DFT results

Calculations on the gas-phase reaction SiH3(NiPr2) → SiH4 + iPrN=CMe2 with r²SCAN-D4//PBE0-D3(BJ) (remark: not checked against measurements) yield an enthalpy of activation, ΔH‡, at T = 298 K for one step of 269.6 kJ mol⁻¹.
Calculations on the gas-phase reaction SiH3(NEt2) + H2O → SiH2(NEt2)(OH) + H2 with ωB97M-V//PBE0-D3(BJ) (remark: not checked against measurements; the barrier from the reactants' complex may be much higher) yield a one-step enthalpic barrier at 298 K, measured from the isolated reactants of 122.8 kJ mol⁻¹, a ΔG^‡ at 298 K, 1 bar for one step, referenced to isolated reactants of 172 kJ mol⁻¹, a ΔG^‡ at 500 K, 1 bar for one step, referenced to isolated reactants of 206 kJ mol⁻¹ and a ΔG^‡ at 700 K, 1 bar for one step, referenced to isolated reactants of 239 kJ mol⁻¹.
With r²SCAN-D4//PBE0-D3(BJ), we obtain for the gas-phase reaction GaMe2Cl + HF → GaMe2F + HCl (remark: not checked against measurements; the saddle lies below the separated products; the reactants first form a complex; the barrier from the reactants' complex may be much higher) a one-step enthalpic barrier at 298 K, measured from the isolated reactants of -18.4 kJ mol⁻¹.
Calculations on the gas-phase reaction BCl3 + HF → BFCl2 + HCl with PBE0-D3(BJ) (remark: not checked against measurements; the barrier from the reactants' complex may be much higher) yield a one-step enthalpic barrier at 298 K, measured from the isolated reactants of 54.2 kJ mol⁻¹ and a S(TS) − ΣS(separated reactants) at 298 K and 1 bar, one step of -135 J/(mol K).
Calculations on the gas-phase silylation reaction Ga(C2H5)3 + SiH4 → Ga(C2H5)2(SiH3) + C2H6 with r²SCAN-D4//ωB97X-D3(BJ) (remark: not checked against measurements) yield an activation enthalpy at 298 K relative to the separated reactants on the singlet surface of 104.1 kJ mol⁻¹.
With PBE0-D3(BJ), we obtain for the gas-phase reaction GeH4 + H2O → GeH3(OH) + H2 (remark: not checked against measurements; the barrier from the reactants' complex may be much higher) a one-step enthalpic barrier at 298 K, measured from the isolated reactants of 184.9 kJ mol⁻¹ and a S(TS) − ΣS(separated reactants) at 298 K and 1 bar, one step of -118 J/(mol K).
With CCSD(T)//PBE0-D3(BJ), we obtain for the gas-phase reaction TeF2 + H2O → TeF(OH) + HF (remark: not checked against measurements; the barrier from the reactants' complex may be much higher) a one-step enthalpic barrier at 298 K, measured from the isolated reactants of 22.6 kJ mol⁻¹.
Calculations on the gas-phase reaction SiH(CH3)3 + HI → SiI(CH3)3 + H2 with CCSD(T)//ωB97X-D3(BJ) (remark: the same calculation in ωB97M-V missed its lab check on activation energies; its basis overbinds saddles with such heavy atoms, so the barrier is probably too low) yield an activation enthalpy at 298 K relative to the separated reactants on the singlet surface of 126.4 kJ mol⁻¹.
Calculations on the gas-phase silylation MoO2F2 + SiHCl3 → MoO2(SiCl3)F + HF with PBE0-D3(BJ)//ωB97X-D3(BJ) (remark: not checked against measurements) yield an activation enthalpy at 298 K relative to the separated reactants on the singlet surface of 166.2 kJ mol⁻¹.
Calculations on the gas-phase reaction Hf(NEt2)4 + H2S → Hf(NEt2)3(SH) + HNEt2 with ωB97M-V//PBE0-D3(BJ) (remark: not checked against measurements; the barrier from the reactants' complex may be much higher) yield a one-step enthalpic barrier at 298 K, measured from the isolated reactants of 3.8 kJ mol⁻¹, a ΔG^‡ at 298 K, 1 bar for one step, referenced to isolated reactants of 57 kJ mol⁻¹, a ΔG^‡ at 500 K, 1 bar for one step, referenced to isolated reactants of 92 kJ mol⁻¹ and a ΔG^‡ at 700 K, 1 bar for one step, referenced to isolated reactants of 126 kJ mol⁻¹.
Calculations on the gas-phase reaction GeF4 + H2S → GeF3(SH) + HF with ωB97M(2)//PBE0-D3(BJ) (remark: not checked against measurements; the barrier from the reactants' complex may be much higher) yield a one-step enthalpic barrier at 298 K, measured from the isolated reactants of 90.6 kJ mol⁻¹.
With CCSD(T)//PBE0-D3(BJ), we obtain for the gas-phase reaction HfMe4 + H2S → HfMe3(SH) + CH4 (remark: not checked against measurements; the barrier from the reactants' complex may be much higher) a one-step enthalpic barrier at 298 K, measured from the isolated reactants of 23.3 kJ mol⁻¹.
Calculations on the gas-phase reaction Mo(NEtMe)5 → Mo(NHMe)(NEtMe)4 + C2H4 with PBE0-D3(BJ) (remark: not checked against measurements) yield an enthalpy of activation, ΔH‡, at T = 298 K for one step of 255.6 kJ mol⁻¹ and an entropy change from reactants to transition state at 298 K and 1 bar, one step of -18 J/(mol K).
With ωB97M(2)//PBE0-D3(BJ), we obtain for the gas-phase reaction SbH2(NHtBu) → SbH + tBuNH2 (remark: not checked against measurements; the products need a change of spin) an enthalpy of activation, ΔH‡, at T = 298 K for one step of 175.6 kJ mol⁻¹.
Calculations on the gas-phase reaction Mo(NMe2)6 → MoH(NMe2)5 + MeN=CH2 with ωB97M(2)//ωB97M-V (remark: not checked against measurements) yield an enthalpy of activation, ΔH‡, at T = 298 K for one step of 248.8 kJ mol⁻¹.
With ωB97M-V//ωB97X-D3(BJ), we obtain for gas-phase HI activation by RhCl(CO)2 through oxidative addition to yield RhHClI(CO)2 (remark: this method missed its lab check on activation energies) an activation enthalpy at 298 K relative to the separated reactants on the singlet surface of -51.7 kJ mol⁻¹.
With PBE0-D3(BJ)//ωB97X-D3(BJ), we obtain for the gas-phase reaction NbCl5 + HI → NbCl4I + HCl (remark: the same calculation in ωB97M-V missed its lab check on activation energies) an activation enthalpy at 298 K relative to the separated reactants on the singlet surface of 14.3 kJ mol⁻¹.
With r²SCAN-D4//ωB97X-D3(BJ), we obtain for the gas-phase ligand-exchange reaction TaI5 + SiH2Cl2 → TaClI4 + SiH2ClI (remark: not checked against measurements) an activation enthalpy at 298 K relative to the separated reactants on the singlet surface of 72.0 kJ mol⁻¹.
With ωB97M-V//PBE0-D3(BJ), we obtain for the gas-phase reaction B(OiPr)3 → BH(OiPr)2 + Me2CO (remark: not checked against measurements) an enthalpy of activation, ΔH‡, at T = 298 K for one step of 270.9 kJ mol⁻¹, a Gibbs free energy of activation at 298 K and 1 bar (one step) of 268 kJ mol⁻¹, a Gibbs free energy of activation at 500 K and 1 bar (one step) of 265 kJ mol⁻¹ and a Gibbs free energy of activation at 700 K and 1 bar (one step) of 262 kJ mol⁻¹.
Calculations on the gas-phase reaction TiCl4 + H2O2 → Ti(OOH)Cl3 + HCl with ωB97M-V//ωB97X-D3(BJ) (remark: this method missed its lab check on activation energies) yield an activation enthalpy at 298 K relative to the separated reactants on the singlet surface of 25.7 kJ mol⁻¹.
Calculations on the gas-phase reaction Mo(CO)5 + HOSiH2OSiH2OH → MoH(OSiH2OSiH2OH)(CO)5 (second reactant: a molecular model of a pair of neighbouring silanols; surface modeled: silica) with r²SCAN-D4//ωB97X-D3(BJ) (remark: not checked against measurements; a proton relay through the neighboring OH wasn't searched, and can be far lower) yield an activation enthalpy at 298 K relative to the separated reactants on the singlet surface of 60.9 kJ mol⁻¹.
With ωB97M-V//ωB97X-D3(BJ), we obtain for the gas-phase abstraction Al(CH3CH(CH3)O)(CH3)2 + CH3 → Al(CH3CH(CH2)O)(CH3)2 + CH4 (remark: this method missed its lab check on activation energies) a doublet TS enthalpy relative to isolated reactants (T = 298 K) of 50.6 kJ mol⁻¹.
With optB88-vdW//PBE0-D3(BJ), we obtain for the gas-phase reaction SiI2(CH3)2 → SiI2CH2 + CH4 (remark: the same calculation in ωB97M-V missed its lab check on main-group barriers) a ΔH‡ at 298 K for one step of 353.5 kJ mol⁻¹.
With PBE0-D3(BJ)//ωB97X-D3(BJ), we obtain for the gas-phase reaction HfCpCl3 + cyclo[NHSiH2NHSiH2] → Hf(cyclo[NSiH2NHSiH2])Cl3 + CpH (second reactant: a molecular model of a silazane ring of two Si; surface modeled: silicon nitride) (remark: not checked against measurements; a structure keeps a stray imaginary mode) an activation enthalpy at 298 K relative to the separated reactants on the singlet surface of 95.5 kJ mol⁻¹.
With PBE0-D3(BJ), we obtain for the gas-phase reaction Si5H12 + NH3 → Si(SiH3)3(NH2) + SiH4 (remark: not checked against measurements; the barrier from the reactants' complex may be much higher) a one-step enthalpic barrier at 298 K, measured from the isolated reactants of 151.5 kJ mol⁻¹ and a S(TS) − ΣS(separated reactants) at 298 K and 1 bar, one step of -133 J/(mol K).
With r²SCAN+rVV10//PBE0-D3(BJ), we obtain for the gas-phase reaction Al(C2H5)2(CH3) → AlH(C2H5)(CH3) + C2H4 (remark: the same calculation in ωB97M-V missed its lab check on main-group barriers; the saddle lies below the separated products) a ΔH‡ at 298 K for one step of 107.7 kJ mol⁻¹.
With r²SCAN-D4//ωB97X-D3(BJ), we obtain for the gas-phase reaction MoO2F2 + N2H4 → MoO2(NH2NH)F + HF (remark: the same calculation in ωB97M-V missed its lab check on activation energies; the saddle lies below the separated products) an activation enthalpy at 298 K relative to the separated reactants on the singlet surface of -4.8 kJ mol⁻¹.
With r²SCAN-D4//PBE0-D3(BJ), we obtain for the gas-phase reaction InH2(nPr) → InH3 + propene (remark: not checked against measurements) an enthalpy of activation, ΔH‡, at T = 298 K for one step of 116.9 kJ mol⁻¹.
With optB88-vdW//PBE0-D3(BJ), we obtain for the gas-phase reaction Al(CH3CH(CH2)CH3)2Cp → AlH(CH3CH(CH2)CH3)Cp + CH3C(CH2)CH3 (remark: the same calculation in ωB97M-V missed its lab check on main-group barriers) a ΔH‡ at 298 K for one step of 105.2 kJ mol⁻¹.
Calculations on the gas-phase reaction Ge(OEt)4 → Ge(OH)(OEt)3 + C2H4 with CCSD(T)//PBE0-D3(BJ) (remark: not checked against measurements) yield an enthalpy of activation, ΔH‡, at T = 298 K for one step of 258.2 kJ mol⁻¹.
With r²SCAN-D4//PBE0-D3(BJ), we obtain for the gas-phase reaction Pb(OtBu)2 → Pb(OH)(OtBu) + Me2C=CH2 (remark: not checked against measurements) an enthalpy of activation, ΔH‡, at T = 298 K for one step of 218.6 kJ mol⁻¹.
With PBE0-D3(BJ)//ωB97X-D3(BJ), we obtain for the gas-phase abstraction Ni(tmeda)Cl2 + CH3 → Ni(CH3N(CH3)CH2CHN(CH3)CH3)Cl2 + CH4 (tmeda: tetramethylethylenediamine) (remark: the same calculation in ωB97M-V missed its lab check on activation energies; spin-contaminated) a doublet TS enthalpy relative to isolated reactants (T = 298 K) of 26.0 kJ mol⁻¹.